Computed values

Calculations on SiMe3(OEt) adsorbed on bare Mo(110) (coverage 0.89 per nm², intact) with r2SCAN+rVV10 yield a d_min(O_ads-Mo_surf) of 2.36 Å, a largest Si-O bond length change upon adsorption of 0.052 Å, a largest C-O bond length change upon adsorption of 0.031 Å and a largest C-H bond length change upon adsorption of 0.021 Å.
Calculations on OH adsorbed on the clean β-Mo2N(001) surface (coverage 0.69 per nm², intact) with vdW-DF2 (remark: the surface is metastable, as it has a lower form) yield a d_min(O_ads-Mo_surf) of 1.99 Å.